Computed values

[DFT (r2SCAN)] WZnAl2 in I-4m2, (100) surface, 3.7 Å film: electron work function = 4.01 eV
[DFT (r2SCAN)] Tl4ZrTe4 in C2/m, neutral Te vacancy (next to 4 Tl and 2 Zr), 27-atom cell, from the pure elements: E_f = 2.29 eV
[DFT (PBEsol)] Na3AuO2 in P42/mnm, (100) surface, 14.5 Å film: IP = 3.52 eV
[DFT (PBEsol)] Pd6ZnSi in I4/mmm, No. 139, (100) face, t_film = 6.1 Å (remark: doubtful): density of electronic states g(E) within roughly 0.2 eV on either side of the Fermi level = 0.791 states/eV per atom
[hybrid DFT (HSE06)] full-Heusler Sr2AuBi, (110) face, t_film = 8.3 Å: mean nearest-neighbour distance = 3.354 Å, z_max − z_min of the slab's atomic positions = 5.855 Å, minimum atomic pair distance r_min = 3.270 Å
[DFT (r2SCAN)] Hf4VC5, thin film exposing the (001) face, slab thickness ca. 11 Å, Miller indices {100} in the underlying cubic lattice, B substitution at the outermost C positions (remark: doubtful): density of electronic states g(E) within roughly 0.2 eV on either side of the Fermi level = 0.342 states/eV per atom
[r²SCAN+SOC] Pt4Ag5 in I4/mmm, No. 139, (100) face, t_film = 8.5 Å (remark: doubtful: it includes the strain energy of another functional's geometry): specific surface energy = 1.42 J/m2
[SOGGA11] Ta5Mo4Fe in P4/mmm, No. 123, neutral tantalum antisite on the iron site, 40-site supercell (remark: doubtful): net spin magnetization integrated over the cell = 0.634 μ_B
[DFT (r2SCAN)] Sc3BiC in R-3m, No. 166 (remark: doubtful: the k-mesh, or the interpolation on it, may be too coarse): a-axis length = 6.445 Å, unit-cell edge length c = 7.902 Å
[DFT (PBEsol)] Mo2CrMn3 in R-3m, No. 166, neutral molybdenum antisite on the manganese site, relative to the pure elements, supercell of 24 atoms: E_f = 1.08 eV
[MACE-MPA-0 (machine-learned potential)] copper zinc tin sulphide in I-4, No. 82, hafnium-on-zinc substitution, site fraction 1/5: ΔE_sub = -1.02 eV
[r²SCAN+rVV10] Pb3CdS4 in Imm2, No. 44: a-axis length = 3.998 Å, lattice constant b = 8.321 Å, unit-cell edge length c = 11.95 Å
[HSEsol] Sc2VAlO6 in R3, No. 146, germanium-on-aluminum substitution, site fraction 1/4: calculated electronic gap between occupied and empty levels = 1.617 eV, net spin magnetization integrated over the cell = 9 μ_B, largest on-site spin moment = 2.205 μ_B
[DFT (r2SCAN)] RhPdAgIn in F-43m, No. 216: formation enthalpy = -0.30 eV atom⁻¹
[DD-r²SCANH] Mg2Sn3ZnO6 in Pm, No. 6: calculated largest E_g near the Fermi energy = 2.268 eV, calculated electronic gap between occupied and empty levels = 2.268 eV
[GAM] Pb5STe4 in C2/m (remark: doubtful): harmonic average of the effective mass of holes over crystal directions = 0.150 mₑ
[vdW-DF2] BaAgCrTe3 in P21/m, No. 11, (010) face, t_film = 8.5 Å (remark: doubtful: it includes the strain energy of another functional's geometry): specific surface energy = 0.36 J/m2
[PBEsol+D3(BJ)] AuAlS2 in P42/m, No. 84: harmonic average of the effective mass of holes over crystal directions = 0.902 mₑ
[hybrid DFT (HSE06)] In8P5As3 in Cm, Fe substituting for In (site 5 of 6), 1 in 16 (remark: doubtful): calculated largest E_g near the Fermi energy = 0.620 eV
[HSE12s] HfTa4Nb2C7 in C2/m, No. 12: density of electronic states g(E) within roughly 0.4 eV on either side of the Fermi level = 0.256 states/eV per atom
[r²SCAN+D3(BJ)-ATM] Ba2GeAs2 in P21/c, No. 14, silicon-on-arsenic substitution (site 2 of 2), site fraction 1/16: calculated largest E_g near the Fermi energy = 0.323 eV, calculated electronic gap between occupied and empty levels = 0.085 eV
[MS1] Ni6In2C in P4/mmm, No. 123, neutral interstitial nitrogen atom, 36-site supercell (remark: doubtful: the cell's symmetry or starting geometry may have kept it from a lower structure): density of electronic states g(E) within roughly 0.4 eV on either side of the Fermi level = 0.608 states/eV per atom
[DFT (r2SCAN)] Mn6Sn2CN in C2/m: net magnetic moment μ = 1.96 μ_B/atom
[DFT (PBEsol)] Nb2W5 in R-3m, No. 166: wavenumber of the lowest-lying optical phonon at the Brillouin zone centre (negative if imaginary) = 140.3 cm-1
[r²SCAN+SOC] Zr4Ru5Ga in P4/mmm, No. 123, neutral zirconium antisite on the ruthenium site (site 1 of 3), 40-site supercell: density of electronic states g(E) within roughly 0.4 eV on either side of the Fermi level = 0.445 states/eV per atom
[hybrid DFT (HSE06)] B2 ruthenium monosilicide, lead-on-ruthenium substitution, doped with 25% lead: density of electronic states g(E) within roughly 0.4 eV on either side of the Fermi level = 0.228 states/eV per atom
[PET-OMat-S+D3(BJ) (machine-learned potential)] Y2HoCs3Se6 in C2/m, No. 12: average volume per atom = 31.6 Å^3/atom
[MS1] ordered Zr0.6Ti0.4S2 in C2/m, No. 12: harmonic average of the effective mass of holes over crystal directions = 0.727 mₑ
[DFT (PBEsol)] YGa in Cmcm, No. 63: density of electronic states g(E) within roughly 0.4 eV on either side of the Fermi level = 0.827 states/eV per atom
[DFT (LDA)] Fe5Al3 in Cmmm, No. 65: average volume per atom = 10.8 Å^3/atom
[DFT (PBEsol)] Ru2CoCu2Al5 in P4mm, No. 99, iron-on-cobalt substitution, site fraction 1/4: ΔE_sub = 0.37 eV
[DFT (LDA)] AgBSe2 in P-1, sheet, 1 layer: average electron effective mass = 0.51 mₑ